DFT results

We ran RPBE on rescaled r²SCAN geometries on the pair of off-center substitutional F atoms on Ru sites in Ru (space group P6₃/mmc, No. 194) (96-site supercell, 2.60 Å apart, on lattice sites 4.27 Å apart, sharing 3 host neighbours, each F beside 3 Ru) (remark: the same calculation in r2SCAN missed its lab check on indium's pairs in Cu and Ag; may include binding to the vacancy beside F) and found that its binding energy (positive for attraction) is 0.150 eV.
We ran PBEsol on rescaled r²SCAN geometries on the Al-H pair (Al on Mo's site and interstitial H) in Mo (space group Im-3m) (108-site supercell, 2.83 Å apart, sharing 2 host neighbours, H beside 4 Mo) (remark: not checked against measurements) and found that its binding energy (positive for attraction) is 0.102 eV.
When the arsenic–oxygen pair, where arsenic replaces silicon and oxygen is displaced from the center of a vacant nickel site, in NiSi (space group Pnma, No. 62) (MnP type structure, 96-site supercell, 2.89 Å apart, on lattice sites 2.39 Å apart, sharing no host neighbours, O beside 3 Si) is calculated with PBEsol on rescaled r²SCAN geometries (remark: not checked against measurements; may include binding to the vacancy beside O), the binding energy (positive for attraction) is 0.287 eV.
When the Rh_Cu + H_i defect complex in Cu (space group Fm3̄m, No. 225) (108-site supercell, 1.67 Å apart, sharing 3 host neighbours, H beside 3 Cu) is calculated with PBEsol on rescaled r²SCAN geometries (remark: not checked against measurements), the binding energy (positive for attraction) is -0.045 eV.